We ran r2SCAN+rVV10 on a two-dimensional structure of 2H-CdI2 (1-layer-thick film) and found that its ionization potential (IP) is 6.64 eV.
We ran HSE12 on the (100) surface of La2GeS5 in Pbam (7.7 Å film) and found that its ionization potential (IP) is 6.89 eV.
When the (110) surface of BaZrF6 in Cmme (12.6 Å film) is calculated with BEEF-vdW, the ionization potential (IP) is 8.62 eV.
When the (001) surface of Y2Se3 in Fddd (6.0 Å film) is calculated with HISS, the ionization potential (IP) is 5.84 eV.
When the (010) face of Ca5As4P4 in C2/m, monoclinic (film thickness 6.0 Å) is calculated with HISS, the ionization potential (IP) is 3.83 eV.
We ran HISS on the (110) face of Lu2Zr2O7 in C2/m, monoclinic (film thickness 16.3 Å) and found that its ionization potential (IP) is 8.16 eV.
When a two-dimensional structure of AlOCl is calculated with HLE17, the ionization potential (IP) is 9.98 eV.
We ran HLE17 on the (110) face of Cu2SiSeTe2 in Cmc21, orthorhombic (film thickness 12.1 Å) and found that its ionization potential (IP) is 6.28 eV.
We ran LDA on the (100) face of CaTl2Br4 in C2/m, monoclinic (film thickness 18.3 Å) and found that its ionization potential (IP) is 6.49 eV.
We ran rVV10 on a two-dimensional structure of AlPSe3 in R3, rhombohedral (4L) (remark: doubtful) and found that its ionization potential (IP) is 4.43 eV.
We ran TASK on the (110) face of ordered HgS0.5Se0.5 in I-42d, tetragonal (film thickness 10.6 Å) and found that its ionization potential (IP) is 5.60 eV.
We ran HSE06 on the (100) face of CsK2OsO4 in I-4m2, tetragonal (film thickness 12.8 Å) and found that its ionization potential (IP) is 3.92 eV.